Calculated properties

According to PET-OMat-S (machine-learned potential), Sc4Ga3AlN8 [P3m1, no. 156] has a bulk modulus of 149 GPa.

According to PBE+U, Sr2Ni2O5 [Pbam] has an energy of formation of -1.95 eV per atom.

At the PET-OMat-S (machine-learned potential) level, MgCd2ZnS4 [Pm, no. 6] (+1.2% biaxial strain in the (001) plane) shows a volume of 24.2 Å³ per atom.

At the DFT-PBEsol level, NiMn [R-3m, no. 166] (remark: doubtful) shows a density of 9.171 g/cm³, a mean distance to the nearest neighbour of 2.422 Å, a lattice constant a of 2.422 Å, a lattice constant c of 12.15 Å and a mean distance from the Mn site to its 12 nearest neighbours of 2.441 Å.

According to vdW-DF, B2NAs [P-6m2, no. 187] has a volume of 15.0 Å³ per atom.

At the DFT-r2SCAN level, Cs2Mn3CoF12 [R-3m, no. 166] shows a net moment of 0.56 μB per atom.

At the AM05 level, InB3P4 [P-43m, no. 215] shows a volume of 14.8 Å³ per atom.

At the DFT-PBEsol level, PtNi3GeSi3 [Pm, no. 6] (+4.5% biaxial strain in the (010) plane) shows a density of states within about 0.2 eV of the Fermi level of 0.355 states/eV per atom, an energy relative to the unstrained cell of 21.12 meV/atom and a mean in-plane stress, positive in tension of 4.718 GPa.

According to SevenNet-0+D3(BJ) (machine-learned potential), HgZn5S4Se2 [Cm] (+1% biaxial strain in the (001) plane) has an energy relative to the unstrained cell of 1.561 meV/atom and a mean in-plane stress, positive in tension of 1.148 GPa.

According to PET-OMat-S+D3(BJ) (machine-learned potential), HfSSe [P-3m1, no. 164] (at 2 GPa) has a volume of 21.8 Å³ per atom.

According to SCAN, TaWC2 [R-3m, no. 166] (remark: doubtful: it includes the strain energy of another functional's geometry) has an energy of formation of -0.12 eV per atom.

At the DFT-PBE level, LiYSeTe [P3m1, no. 156] shows an elastic constant C11 of 75.59 GPa, an elastic constant C12 of 22.45 GPa, an elastic constant C13 of 10.30 GPa, an elastic constant C33 of 63.12 GPa and an elastic constant C44 of 2.53 GPa.